Calculated properties

ωB97M-V//PBE0-D3(BJ) gives the gas-phase reaction [Cu(OMe)]2 → 2 Cu(OMe) (remark: not checked against measurements; unsure, as CCSD(T) disagrees) a dissociation enthalpy (T = 298 K) of 190.6 kJ/mol, a reaction Gibbs energy, Δ_rG, at T = 298 K and p = 1 bar of 144 kJ/mol, a reaction Gibbs energy, Δ_rG, at T = 500 K and p = 1 bar of 111 kJ/mol and a reaction Gibbs energy, Δ_rG, at T = 700 K and p = 1 bar of 78 kJ/mol.
ωB97M-V//PBE0-D3(BJ) predicts that the gas-phase reaction [InBr3]2 → 2 InBr3 has a dissociation enthalpy (T = 298 K) of 110.6 kJ/mol, a reaction Gibbs energy, Δ_rG, at T = 298 K and p = 1 bar of 59 kJ/mol, a reaction Gibbs energy, Δ_rG, at T = 500 K and p = 1 bar of 21 kJ/mol and a reaction Gibbs energy, Δ_rG, at T = 700 K and p = 1 bar of -17 kJ/mol.
PBE0-D3(BJ) gives the gas-phase reaction [BCl2(NEtMe)]2 → 2 BCl2(NEtMe) (remark: not checked against measurements) a dissociation enthalpy (T = 298 K) of 55.5 kJ/mol and a reaction entropy ΔS_r (298 K, 1 bar) of 258 J/(mol K).
ωB97M-V//PBE0-D3(BJ) gives the gas-phase reaction [Zn(SMe)2]2 → 2 Zn(SMe)2 (remark: not checked against measurements) a dissociation enthalpy (T = 298 K) of 131.6 kJ/mol, a reaction Gibbs energy, Δ_rG, at T = 298 K and p = 1 bar of 76 kJ/mol, a reaction Gibbs energy, Δ_rG, at T = 500 K and p = 1 bar of 36 kJ/mol and a reaction Gibbs energy, Δ_rG, at T = 700 K and p = 1 bar of -3 kJ/mol.
ωB97M(2)//PBE0-D3(BJ) gives the gas-phase reaction [AlMe2(NEtMe)]2 → 2 AlMe2(NEtMe) (remark: not checked against measurements) a dissociation enthalpy (T = 298 K) of 229.2 kJ/mol.
r²SCAN+rVV10//PBE0-D3(BJ) predicts that the gas-phase reaction Nb2I10 → 2 NbI5 (remark: not checked against measurements) has a ΔH_298 of dissociation of 54.1 kJ/mol.
r²SCAN-D4//PBE0-D3(BJ) predicts that the gas-phase reaction [AlCl2(NEtMe)]2 → 2 AlCl2(NEtMe) (remark: not checked against measurements) has a dissociation enthalpy (T = 298 K) of 274.7 kJ/mol.
ωB97M(2)//PBE0-D3(BJ) predicts that the gas-phase reaction [AlH2(OtBu)]2 → 2 AlH2(OtBu) (remark: not checked against measurements) has a dissociation enthalpy (T = 298 K) of 255.9 kJ/mol.
ωB97M(2)//PBE0-D3(BJ) gives the gas-phase reaction W2Cl10 → 2 WCl5 (remark: not checked against measurements; spin-orbit coupling is treated only roughly; a ground state's spin is unsure) a ΔH_298 of dissociation of 87.1 kJ/mol.
r²SCAN-D4//PBE0-D3(BJ) gives the gas-phase reaction [La(iBu)3]2 → 2 La(iBu)3 (remark: not checked against measurements) a dissociation enthalpy (T = 298 K) of 157.3 kJ/mol.
r²SCAN-D4//PBE0-D3(BJ) predicts that the gas-phase reaction [IrCl(cod)]2 → 2 IrCl(cod) (cod: 1,5-cyclooctadiene) (remark: not checked against measurements) has a dissociation enthalpy (T = 298 K) of 235.0 kJ/mol.
PBE0-D3(BJ) predicts that the gas-phase reaction [W(NH2)5]2 → 2 W(NH2)5 (remark: not checked against measurements; a ground state's spin is unsure) has a dissociation enthalpy (T = 298 K) of 64.6 kJ/mol and a reaction entropy ΔS_r (298 K, 1 bar) of 211 J/(mol K).
ωB97M(2)//PBE0-D3(BJ) gives the gas-phase reaction [Ti(iPr)4]2 → 2 Ti(iPr)4 (remark: not checked against measurements; the dimer is a loose pair) a dissociation enthalpy (T = 298 K) of 21.4 kJ/mol.
r²SCAN-D4//PBE0-D3(BJ) gives the gas-phase reaction Al2Cl6 → 2 AlCl3 a dissociation enthalpy (T = 298 K) of 129.8 kJ/mol.
ωB97M(2)//PBE0-D3(BJ) predicts that the gas-phase reaction [CuF]2 → 2 CuF (remark: not checked against measurements) has a dissociation enthalpy (T = 298 K) of 187.3 kJ/mol.
CCSD(T)//PBE0-D3(BJ) gives the gas-phase reaction [YMe3]2 → 2 YMe3 (remark: not checked against measurements) a dissociation enthalpy (T = 298 K) of 236.4 kJ/mol.
r²SCAN-D4//PBE0-D3(BJ) gives the gas-phase reaction [Sr(NMe2)2]2 → 2 Sr(NMe2)2 (remark: not checked against measurements) a dissociation enthalpy (T = 298 K) of 248.9 kJ/mol.
ωB97M-V//PBE0-D3(BJ) gives the gas-phase reaction [InH2I]2 → 2 InH2I (remark: not checked against measurements) a dissociation enthalpy (T = 298 K) of 109.2 kJ/mol, a reaction Gibbs energy, Δ_rG, at T = 298 K and p = 1 bar of 61 kJ/mol, a reaction Gibbs energy, Δ_rG, at T = 500 K and p = 1 bar of 25 kJ/mol and a reaction Gibbs energy, Δ_rG, at T = 700 K and p = 1 bar of -9 kJ/mol.
CCSD(T)//PBE0-D3(BJ) gives the gas-phase reaction [AlH2(OEt)]2 → 2 AlH2(OEt) (remark: not checked against measurements) a dissociation enthalpy (T = 298 K) of 251.3 kJ/mol.
ωB97M-V//PBE0-D3(BJ) predicts that the gas-phase reaction [BH2(NEt2)]2 → 2 BH2(NEt2) (remark: not checked against measurements) has a dissociation enthalpy (T = 298 K) of 88.1 kJ/mol, a reaction Gibbs energy, Δ_rG, at T = 298 K and p = 1 bar of 20 kJ/mol, a reaction Gibbs energy, Δ_rG, at T = 500 K and p = 1 bar of -26 kJ/mol and a reaction Gibbs energy, Δ_rG, at T = 700 K and p = 1 bar of -71 kJ/mol.
PBE0-D3(BJ) gives the gas-phase reaction [Re(CO)5]2 → 2 Re(CO)5 (remark: not checked against measurements; the dimer is a loose pair) a dissociation enthalpy (T = 298 K) of 237.9 kJ/mol and a reaction entropy ΔS_r (298 K, 1 bar) of 215 J/(mol K).
ωB97M-V//PBE0-D3(BJ) predicts that the gas-phase reaction [Mg(NiPr2)2]2 → 2 Mg(NiPr2)2 (remark: not checked against measurements) has a dissociation enthalpy (T = 298 K) of 187.3 kJ/mol, a reaction Gibbs energy, Δ_rG, at T = 298 K and p = 1 bar of 111 kJ/mol, a reaction Gibbs energy, Δ_rG, at T = 500 K and p = 1 bar of 61 kJ/mol and a reaction Gibbs energy, Δ_rG, at T = 700 K and p = 1 bar of 14 kJ/mol.
ωB97M-V//PBE0-D3(BJ) gives the gas-phase reaction Al2Me6 → 2 AlMe3 a dissociation enthalpy (T = 298 K) of 87.7 kJ/mol, a reaction Gibbs energy, Δ_rG, at T = 298 K and p = 1 bar of 28 kJ/mol, a reaction Gibbs energy, Δ_rG, at T = 500 K and p = 1 bar of -10 kJ/mol and a reaction Gibbs energy, Δ_rG, at T = 700 K and p = 1 bar of -45 kJ/mol.
RPBE//PBE0-D3(BJ) gives the gas-phase reaction Zr2Br8 → 2 ZrBr4 (remark: not checked against measurements) a ΔH_298 of dissociation of -33.7 kJ/mol.